[r2SCAN meta-GGA] AcH8Li2Rh in P-3m1, #164: mean Bader basin volume (Li) = 3.5 Å³, mean Bader basin volume (Ac) = 24.4 Å³, mean Bader basin volume (Rh) = 17.2 Å³, mean Bader basin volume (H) = 8.8 Å³
[r2SCAN meta-GGA] OOsPY in P4/nmm, #129: mean Bader basin volume (Y) = 13.3 Å³, mean Bader basin volume (Os) = 18.4 Å³, mean Bader basin volume (P) = 17.9 Å³, mean Bader basin volume (O) = 13.1 Å³
[r2SCAN+rVV10] tetragonal BiOI in P4/nmm: mean Bader basin volume (Bi) = 19.4 Å³, mean Bader basin volume (O) = 12.6 Å³, mean Bader basin volume (I) = 41.6 Å³
[r2SCAN meta-GGA] Sr2CmOsO6 in P21/c: mean Bader basin volume (Sr) = 16.6 Å³, mean Bader basin volume (Cm) = 16.4 Å³, mean Bader basin volume (Os) = 10.8 Å³, mean Bader basin volume (O) = 13.7 Å³
[r2SCAN meta-GGA] La5Sc4Sn4 in I4/m, #87: mean Bader basin volume (La) = 29.3 Å³, mean Bader basin volume (Sc) = 17.3 Å³, mean Bader basin volume (Sn) = 44.1 Å³
[r2SCAN meta-GGA] LiCa2FeN2 in P42/mnm: mean Bader basin volume (Li) = 3.7 Å³, mean Bader basin volume (Ca) = 13.6 Å³, mean Bader basin volume (Fe) = 23.9 Å³, mean Bader basin volume (N) = 19.7 Å³
[r2SCAN+rVV10] Bi2Na3SbSr3 in P-62m, #189: mean Bader basin volume (Na) = 10.6 Å³, mean Bader basin volume (Sr) = 23.4 Å³, mean Bader basin volume (Bi) = 62.6 Å³, mean Bader basin volume (Sb) = 65.6 Å³
[r2SCAN meta-GGA] LaCu2InSn in P4/nmm: mean Bader basin volume (La) = 23.5 Å³, mean Bader basin volume (Cu) = 17.5 Å³, mean Bader basin volume (In) = 23.4 Å³, mean Bader basin volume (Sn) = 25.1 Å³
[r2SCAN+rVV10] Cl6LiRe in C2/m, #12: mean Bader basin volume (Li) = 3.4 Å³, mean Bader basin volume (Re) = 12.3 Å³, mean Bader basin volume (Cl) = 28.9 Å³
[r2SCAN meta-GGA] RuVZr in Imma, #74: mean Bader basin volume (Zr) = 14.4 Å³, mean Bader basin volume (V) = 12.9 Å³, mean Bader basin volume (Ru) = 21.6 Å³
[r2SCAN meta-GGA] Nb3Mo13 in Pm-3m: mean Bader basin volume (Nb) = 14.3 Å³, mean Bader basin volume (Mo) = 16.4 Å³
[r2SCAN+rVV10] Ba2Cu2HfSe5 in C2/m, #12: mean Bader basin volume (Ba) = 26.1 Å³, mean Bader basin volume (Cu) = 13.9 Å³, mean Bader basin volume (Hf) = 13.8 Å³, mean Bader basin volume (Se) = 30.4 Å³
[r2SCAN meta-GGA] Ga2SiTi3Zr3 in P-62m, #189: mean Bader basin volume (Zr) = 16.8 Å³, mean Bader basin volume (Ti) = 13.2 Å³, mean Bader basin volume (Ga) = 24.7 Å³, mean Bader basin volume (Si) = 24.8 Å³
[r2SCAN meta-GGA] HfSc5Zr2 in Pbam, #55: mean Bader basin volume (Sc) = 16.2 Å³, mean Bader basin volume (Hf) = 37.0 Å³, mean Bader basin volume (Zr) = 36.5 Å³
[r2SCAN meta-GGA] SnP2 in Cmmm: mean Bader basin volume (Sn) = 26.1 Å³, mean Bader basin volume (P) = 22.3 Å³
[r2SCAN+U+rVV10] BiCsI6V in P312, #149: mean Bader basin volume (Cs) = 40.7 Å³, mean Bader basin volume (Bi) = 24.4 Å³, mean Bader basin volume (V) = 13.6 Å³, mean Bader basin volume (I) = 50.9 Å³
[r2SCAN meta-GGA] Ir3PY in I4mm, #107: mean Bader basin volume (Y) = 13.7 Å³, mean Bader basin volume (Ir) = 18.9 Å³, mean Bader basin volume (P) = 12.5 Å³
[r2SCAN+U] CrF6GeMn in Cc, #9: mean Bader basin volume (Mn) = 12.0 Å³, mean Bader basin volume (Cr) = 13.6 Å³, mean Bader basin volume (Ge) = 18.3 Å³, mean Bader basin volume (F) = 15.8 Å³
[r2SCAN meta-GGA] Ca3LaRh in C2/m: mean Bader basin volume (Ca) = 24.5 Å³, mean Bader basin volume (La) = 50.7 Å³, mean Bader basin volume (Rh) = 52.1 Å³
[r2SCAN meta-GGA] MoO3 (molybdic oxide) in P-1, #2: mean Bader basin volume (Mo) = 9.0 Å³, mean Bader basin volume (O) = 14.6 Å³
[r2SCAN meta-GGA] Ca3InPd8 in R3m, #160: mean Bader basin volume (Ca) = 13.3 Å³, mean Bader basin volume (Pd) = 20.1 Å³, mean Bader basin volume (In) = 20.8 Å³
[r2SCAN meta-GGA] Ca7SnGe2N2 in Cmmm: mean Bader basin volume (Ca) = 14.7 Å³, mean Bader basin volume (Sn) = 52.2 Å³, mean Bader basin volume (Ge) = 39.6 Å³, mean Bader basin volume (N) = 19.9 Å³
[r2SCAN+rVV10] Br6K2LaTl in R3, #146: mean Bader basin volume (K) = 22.2 Å³, mean Bader basin volume (Tl) = 33.0 Å³, mean Bader basin volume (La) = 22.0 Å³, mean Bader basin volume (Br) = 44.7 Å³
[r2SCAN meta-GGA] TlIO3 (thallium iodate) in R3m, #160: mean Bader basin volume (Tl) = 29.2 Å³, mean Bader basin volume (I) = 15.5 Å³, mean Bader basin volume (O) = 16.0 Å³